{"compound": "TlAg2RuCl6", "space_group": "R-3", "method": "r2SCAN+rVV10", "shortest Ru–Cl distance [Å]": 2.37, "shortest Ag–Cl distance [Å]": 2.71, "shortest Tl–Cl distance [Å]": 3.18}
{"compound": "Nb12In3Al", "space_group": "Pmmm", "method": "DFT (r2SCAN)", "nearest-neighbour spacing d(Nb–Nb) [Å]": 2.49, "shortest Nb–Al distance [Å]": 2.86, "shortest Nb–In distance [Å]": 2.95}
{"compound": "ScTi₅", "space_group": "#189", "method": "DFT (r2SCAN)", "nearest-neighbour spacing d(Ti–Ti) [Å]": 2.89, "shortest Sc–Ti distance [Å]": 2.97}
{"compound": "Ba₂MnHfO₆", "space_group": "#225", "method": "r2SCAN+U", "shortest Mn–O distance [Å]": 1.94, "shortest Hf–O distance [Å]": 2.09, "shortest Ba–O distance [Å]": 2.85}